First-principles data

V_O near the interfaces of SiO2 on polar-terminated GaN (5.8 Å into the amorphous SiO2 from interface 1, the Ga face, (0001), of GaN against SiO2, at a site bonded to 2 Si, Fermi level at the VBM of GaN, against O2 molecules) was studied in HISS (remark: one site in one model; not converged with the cell's size; not checked against measurements), where its defect formation energy in charge state +2 equals 0.92 eV. SiF3 adsorbed on Ni-terminated δ-Ni2Si(100) (axes b < a < c) was studied in r2SCAN+rVV10//rev-vdW-DF2 (remark: the same calculation in rev-vdW-DF2 missed its lab check), where its energy of formation from HF(g), SiH4(g) and H2(g) equals -5.18 eV. cyclo-CH2CH2CH2CH2CH adsorbed on Mo(110) was studied in RPBE//rev-vdW-DF2 (remark: the same calculation in rev-vdW-DF2 missed its lab check), where its energy of formation from CH4(g) and H2(g) equals 4.76 eV. CH2CHCH adsorbed on Si-terminated CoSi2(111) was studied in RPBE//rev-vdW-DF2 (remark: the same calculation in rev-vdW-DF2 missed its lab check), where its energy of formation from CH4(g) and H2(g) equals 3.79 eV. Within optB88-vdW//rev-vdW-DF2, AlHCp adsorbed on Al/Sc-terminated Al3Sc(111) (remark: the same calculation in rev-vdW-DF2 missed its lab check) is found to have a formation energy w.r.t. Al(s) + CH4(g) + H2(g) of 4.57 eV. Within optB88-vdW//rev-vdW-DF2, Ru(cyclo[CH2CHCHCHCHCH]) adsorbed on Ru(0001) precovered with 9.8 O per nm² (1.02 nm² cell) (remark: the same calculation in rev-vdW-DF2 missed its lab check on clean surfaces) is found to have a formation energy w.r.t. Ru(s) + CH4(g) + H2(g) of 6.03 eV. one added water molecule (whole or as two hydroxyls) in amorphous In-Zn oxide (In:Zn = 1:3) (at a site beside a void where it rests at charge 0 as two hydroxyls, with O bonded to Zn at 1.95 Å, Zn at 2.09 Å, Zn at 2.13 Å, and O bonded to Zn at 2.01 Å, In at 2.19 Å, Zn at 2.46 Å, Fermi level at the conduction band minimum, against water vapour) was studied in DFT-r2SCAN (remark: a learned potential made the glass; not checked against measurements, and a related check on crystals missed; without dispersion; one site in one model; includes a lasting rearrangement of the glass), where its formation energy in charge state 0 equals -0.87 eV. Cu(acac) adsorbed on Cu(111) (acac: acetylacetonate) was studied in rev-vdW-DF2 (remark: this method missed its lab check), where its reaction energy to form it from solid copper and gaseous CH4, H2O and H2 equals 5.26 eV. NbH3 on Si-terminated NbSi2(10-12) was studied in rev-vdW-DF2 (remark: this method missed its lab check; the surface itself rearranges), where its formation energy with respect to solid Nb and gas-phase H2 equals -0.69 eV. Within rev-vdW-DF2, Al(C2H5)2 on Al-terminated RuAl(100) (remark: this method missed its lab check) is found to have a formation energy w.r.t. Al(s) + CH4(g) + H2(g) of 2.26 eV. a vacant O site near the interface of SiO2 on the (001) surface of Si0.75Ge0.25 strained to Si (4.5 Å into the amorphous SiO2 from interface 2, at a site bonded to 2 Si, Fermi level at the VBM of Si0.75Ge0.25, against O2 molecules) was studied in DFT-r2SCAN (remark: one site in one model; not checked against measurements), where its defect formation energy in charge state +1 equals 8.19 eV and its defect formation energy in charge state 0 equals 5.90 eV. Within DFT-r2SCAN, V_O defect in the interface region of a-SiO2 on a-InGaZnO4 (4.3 Å into the amorphous SiO2 from interface 2, at a site bonded to 2 Si, Fermi level at the VBM of amorphous InGaZnO4, against O2 molecules) (remark: one site in one model; includes a wider rearrangement of the stack; not converged with the cell's size; not checked against measurements) is found to have a defect formation energy in charge state +2 of 1.32 eV. Al/Ni-terminated NiAl(110) with adsorbed Al(C2H5)3Cl was studied in r2SCAN+rVV10//rev-vdW-DF2 (remark: the same calculation in rev-vdW-DF2 missed its lab check), where its reaction energy to form it from solid aluminum and gaseous CH4, HCl and H2 equals 2.64 eV. BO(ads) on Si-terminated MoSi2(112), tetragonal phase was studied in optB88-vdW//rev-vdW-DF2 (remark: the same calculation in rev-vdW-DF2 missed its lab check), where its energy of formation from BH3(g), H2O(g) and H2(g) equals -1.65 eV. Within RPBE//rev-vdW-DF2, cyclo-C(CH3)CH2CH2CHCH adsorbed on Rh(211) (remark: the same calculation in rev-vdW-DF2 missed its lab check) is found to have an energy of formation from CH4(g) and H2(g) of 5.64 eV. O-site N in amorphous In-Zn mixed oxide ([In]:[Zn] = 5:1) (at an O site originally bonded to In at 2.06 Å, In at 2.13 Å, In at 2.24 Å, Fermi level at the conduction band minimum, against ½N2 and ½O2) was studied in DFT-r2SCAN (remark: a learned potential made the glass; not checked against measurements, and a related check on crystals missed; one site in one model; includes a lasting rearrangement of the glass), where its formation energy in charge state +1 equals 4.11 eV. one N atom replacing one O atom in a-InGaZnO4 (at an O site originally bonded to Ga at 1.83 Å, Zn at 1.93 Å, Zn at 1.96 Å, Fermi level at the conduction band minimum, against ½N2 and ½O2) was studied in DFT-r2SCAN (remark: a learned potential made the glass; not checked against measurements, and a related check on crystals missed; one site in one model), where its formation energy in charge state -1 equals 3.82 eV. Within RPBE//rev-vdW-DF2, CH3NC adsorbed on Ru/Si-terminated CsCl-type RuSi(110) (remark: the same calculation in rev-vdW-DF2 missed its lab check) is found to have an energy of formation from CH4(g), NH3(g) and H2(g) of 3.17 eV. one added water molecule (whole or as two hydroxyls) in amorphous In-Zn oxide (In:Zn = 2:1) (at a site beside a void where it rests at charge 0 as two hydroxyls, with O bonded to In at 2.19 Å, In at 2.22 Å, In at 2.29 Å, and O bonded to In at 2.14 Å, In at 2.22 Å, In at 2.50 Å, Fermi level at the conduction band minimum, against water vapour) was studied in HISS (remark: a learned potential made the glass; not checked against measurements, and a related check on crystals missed; without dispersion; one site in one model), where its formation energy in charge state 0 equals -0.88 eV. adsorbed CH3CNHCH on Ir(111) was studied in r2SCAN+rVV10//rev-vdW-DF2 (remark: the same calculation in rev-vdW-DF2 missed its lab check), where its energy of formation from CH4(g), NH3(g) and H2(g) equals 2.16 eV. interstitial H near the interface of Si3N4 on the polar faces of Al0.25Ga0.75N (1.2 Å into the Al0.25Ga0.75N from interface 1, the metal face, (0001), of Al0.25Ga0.75N against Si3N4, bonded to 1 N at charge +1, bonded to 2 Al + 1 Ga at charge -1, Fermi level at the VBM of Al0.25Ga0.75N, against H2 molecules) was studied in HISS (remark: one site in one model; its depth differs with its charge; not checked against measurements), where its defect formation energy in charge state -1 equals 5.56 eV. interstitial H near the interface of Si2N2O on Si(001) (4.5 Å into the amorphous Si2N2O from interface 2, bonded to 1 N at charge +1, bonded to 2 Si at charge -1, Fermi level at the VBM of Si, against H2 molecules) was studied in HISS (remark: one site in one model; its depth differs with its charge; not checked against measurements), where its defect formation energy in charge state +1 equals -1.57 eV. adsorbed SiF2N(CH3)2 on Si-terminated C54-TiSi2(111) was studied in RPBE//rev-vdW-DF2 (remark: the same calculation in rev-vdW-DF2 missed its lab check), where its E_form relative to CH4, NH3, SiH4, HF and H2 gases equals -0.62 eV. a peroxy linkage formed by self-trapped holes (charge state +2) in an amorphous oxide of In and Ga in the atomic ratio 2:1 (on atoms within a few Å of an O site at the top of the valence band, originally bonded to Ga at 1.81 Å, In at 2.08 Å, In at 2.14 Å, Fermi level at the conduction band minimum, against the perfect film) was studied in DFT-HSE06 (remark: a learned potential made the glass; not checked against measurements, and a related check on crystals missed; one site in one model), where its formation energy in charge state +2 equals 2.25 eV.